Calculated properties

| Compound | Case | Functional | Remark | Result |
|---|---|---|---|---|
| amorphous SiBCN containing 8 atomic percent hydrogen (modeled as Si28B24N54C8H10) | reaction B-C + CH3OH → B-OCH3 + H-C of one molecule with one B-C bond, lowest value found among bonds of this type | PBE0-D3(BJ) on r2SCAN+rVV10 geometries | barely checked against measurements; the glass is a bond-switching model; this glass's gap and easiest reactions may be those of defects; probably about 0.2 eV too low, to judge by coupled cluster on molecules; the molecule may have easier ways to react | reaction barrier measured from the free molecule and the empty glass 0.75 eV |
| Si0.5Ge0.5(100)-(2×1), with one Cl on each dimer atom | etch step (*Si)SiCl3 + Cl(g) → *Si• + SiCl4(g) (Cl• breaking the last Si-Si back bond; once the site has reacted with 2 Cl2), at a site where one Si atom starts bonded to Cl at 2.05, Cl at 2.06, Cl at 2.06, Si at 2.46 Å, 1.22 nm² cell | HSE06-D3(BJ)//r2SCAN+rVV10 with a CCSD(T) cluster correction | this method missed its lab check on barriers; includes the strain of a crowded layer; one random arrangement of the alloy; semilocal DFT tends to lower or remove radicals' barriers; without the halogen atom's spin-orbit coupling | ΔETS (relative to the separated reactants) 0.46 eV |
| a-SrTiO3 | reaction Sr-O + NH3 → Sr-NH2 + H-O of one molecule with one Sr-O bond, at one 2.5 Å bond picked as typical, with the attacked Sr bonded to 8 O, and the leaving O to 1 Ti and 4 Sr at angles of 87°, 95°, 104° and 105° to the bond | rev-vdW-DF2 on r2SCAN+rVV10 geometries | barely checked against measurements; a learned potential made the glass; other bonds change too; probably about 0.2 eV too low, to judge by coupled cluster on molecules; the search is unsure in glasses with a metal; the attacked bond doesn't fully break | reaction barrier measured from the free molecule and the empty glass 1.87 eV |
| a-SiCN:H with 21 at.% H (modeled as Si46N32C26H28) | reaction Si-C + H2 → Si-H + H-C of one molecule with one Si-C bond, attack at the Si of one SiN2C2 unit, 2.09 Å bond picked for low saddle-point energy, leaving C attached to 1 H and 3 Si at 101°, 111° and 129° to this bond | r2SCAN+rVV10 | barely checked against measurements; the glass is a bond-switching model; other bonds change too; this glass's gap and easiest reactions may be those of defects; probably about 0.2 eV too low, to judge by coupled cluster on molecules | reaction barrier measured from the free molecule and the empty glass 1.55 eV; Ea (from the molecule's lowest state next to the bond) 0.76 eV |
| α-cristobalite SiO2(101) with 4.9 single silanols per nm² | etch step (*NH)SiF3 + H2O(g) → *NH2 + SiF3(OH)(g) (H2O breaking the last Si-N back bond), 1.63 nm² cell | rev-vdW-DF2//r2SCAN+rVV10 | r2SCAN+rVV10 missed its lab check on barriers; the reference surface relaxed to a lower form | ΔETS vs. isolated reactants 0.65 eV |
| GaN (10-10) (clean, 1 Mg in nearest like top-layer site not bonded to reaction site) | reaction NH3(g) → NH2* + H* (dissociative adsorption; NH2 goes to the Ga atom and H to the N atom) at two bonded surface atoms (bare Ga and bare N), periodic surface cell, 1.32 nm² | rev-vdW-DF2//r2SCAN+rVV10 | r2SCAN+rVV10 missed its lab check on barriers | energy of the transition state above the separated reactants -0.55 eV; activation energy for the back reaction 1.69 eV |
| a-GeS2 | reaction S-S + CH3OH → S-OCH3 + H-S of one molecule with one S-S bond, at one 2.06 Å bond picked as typical, with the attacked S bonded to 1 S and 1 Ge, and the leaving S to 2 S at an angle of 107° to the bond | PBE0-D3(BJ) on r2SCAN+rVV10 geometries | barely checked against measurements; a learned potential made the glass; probably about 0.2 eV too low, to judge by coupled cluster on molecules | reaction barrier measured from the free molecule and the empty glass 3.19 eV; Ea (from the molecule's lowest state next to the bond) 3.69 eV |
| Si52N56H16 supercell representing Si-rich amorphous SiN:H with 13 at% H | reaction Si-N + HCl → Si-Cl + H-N of one molecule with one Si-N bond, at one 1.76 Å bond picked for a low product, with the attacked Si bonded to 1 H, 2 N and 1 Si, and the leaving N to 3 Si at angles of 119° and 125° to the bond | rev-vdW-DF2 on r2SCAN+rVV10 geometries | barely checked against measurements; the glass is a bond-switching model; probably about 0.2 eV too low, to judge by coupled cluster on molecules; the highest of 2 saddles; leaves out any barrier to the bond's final parting; a higher saddle may lie on the way | reaction barrier measured from the free molecule and the empty glass 0.58 eV; Ea (from the molecule's lowest state next to the bond) 0.95 eV |
| amorphous Na2Si2O5 | reaction Na-O + H2 → Na-H + H-O of one molecule with one Na-O bond, mean over 2 typical bonds | rev-vdW-DF2 on r2SCAN+rVV10 geometries | barely checked against measurements; a learned potential made the glass; probably about 0.2 eV too low, to judge by coupled cluster on molecules; the search is unsure in glasses with a metal; many such bonds gave no path; at some sites the attacked bond doesn't fully break; at some sites it includes a lasting rearrangement of the glass | reaction barrier measured from the free molecule and the empty glass 1.83 eV |
| a-Hf2Si2O5N2 | reaction Si-N + H2 → Si-H + H-N of one molecule with one Si-N bond, one representative bond, length 1.69 Å, reacting Si center with 2 O and 2 N neighbors, departing N with 3 Si at 120° and 151° relative to the bond | r2SCAN+rVV10 | barely checked against measurements; a learned potential made the glass; other bonds change too; probably about 0.2 eV too low, to judge by coupled cluster on molecules; the search is unsure in glasses with a metal; the attacked bond doesn't fully break | reaction barrier measured from the free molecule and the empty glass 2.63 eV; Ea (from the molecule's lowest state next to the bond) 2.92 eV |
| borophosphosilicate glass (Si28B6P4O75, B:P:Si = 3:2:14) | reaction B-O + H2S → B-SH + H-O of one molecule with one B-O bond, one typical scissile bond of 1.35 Å, first coordination shell of the attacked B: 3 O, of the leaving O: 1 B and 1 Si subtending 142° | r2SCAN on r2SCAN+rVV10 geometries | barely checked against measurements; the glass is a bond-switching model; probably about 0.2 eV too low, to judge by coupled cluster on molecules | reaction barrier measured from the free molecule and the empty glass 2.18 eV; Ea (from the molecule's lowest state next to the bond) 2.01 eV |
| amorphous Si40C44H60 (SiC:H, [H] = 42 at.%) | reaction Si-H + H2S → Si-SH + H2 of one molecule with one Si-H bond, one 1.49 Å bond chosen for a low-energy final state, first coordination shell 1 H + 3 C around the attacked Si and 1 Si around the leaving H | r2SCAN on r2SCAN+rVV10 geometries | barely checked against measurements; the glass is a bond-switching model; probably about 0.2 eV too low, to judge by coupled cluster on molecules | reaction barrier measured from the free molecule and the empty glass 2.35 eV; Ea (from the molecule's lowest state next to the bond) 1.37 eV |
| porous organosilicate glass (SiCOH) with a CH3:Si ratio of 2:3 (Si27C18O45H54 model) | reaction Si-CH3 + CH3OH → Si-OCH3 + CH4 of one molecule with one Si-CH3 bond, 3 typical bonds, averaged | r2SCAN on r2SCAN+rVV10 geometries | barely checked against measurements; the glass is a bond-switching model; probably about 0.2 eV too low, to judge by coupled cluster on molecules | reaction barrier measured from the free molecule and the empty glass 1.87 eV; Ea (from the molecule's lowest state next to the bond) 2.15 eV |
| a-MgAl2O4 | reaction Mg-O + HF → Mg-F + H-O of one molecule with one Mg-O bond, lowest value found among bonds of this type | r2SCAN+rVV10 | barely checked against measurements; a learned potential made the glass; probably about 0.2 eV too low, to judge by coupled cluster on molecules; the search is unsure in glasses with a metal; the molecule may have easier ways to react; the attacked bond doesn't fully break | reaction barrier measured from the free molecule and the empty glass -0.50 eV |
| a-GeSe2 | reaction Ge-Se + NH3 → Ge-NH2 + H-Se of one molecule with one Ge-Se bond, attack on Ge bonded to 4 Se, cleaving one typical 2.4 Å bond to Se that bridges 2 Ge at 101° | rev-vdW-DF2 on r2SCAN+rVV10 geometries | barely checked against measurements; a learned potential made the glass; probably about 0.2 eV too low, to judge by coupled cluster on molecules; the highest of 2 saddles; a higher saddle may lie on the way | reaction barrier measured from the free molecule and the empty glass 1.41 eV; Ea (from the molecule's lowest state next to the bond) 1.10 eV |
| amorphous HfSiO4 | reaction Si-O + HCl → Si-Cl + H-O of one molecule with one Si-O bond, at one 1.65 Å bond picked as typical, with the attacked Si bonded to 4 O, and the leaving O to 1 Si and 2 Hf at angles of 125° and 137° to the bond | r2SCAN on r2SCAN+rVV10 geometries | barely checked against measurements; a learned potential made the glass; probably about 0.2 eV too low, to judge by coupled cluster on molecules; the search is unsure in glasses with a metal; the highest of 2 saddles; leaves out any barrier to the bond's final parting | reaction barrier measured from the free molecule and the empty glass 3.05 eV; Ea (from the molecule's lowest state next to the bond) 1.71 eV |